First-principles data

monoclinic zirconium dioxide in P21/c, monoclinic, Pb-on-Zr substitution, charge -1, spin 1/2, about C1 symmetry, nucleus: Pb with 7 O at 2.17 to 2.48 Å, part of the defect and with the most spin by DD-PBE0 on HSE06 geometries (remark: this charge is never the stable one; the isotropic part lacks core polarization) -> isotropic ²⁰⁷Pb hyperfine coupling a 41927 MHz, b for ²⁰⁷Pb (A∥ = a + 2b) 22.2 MHz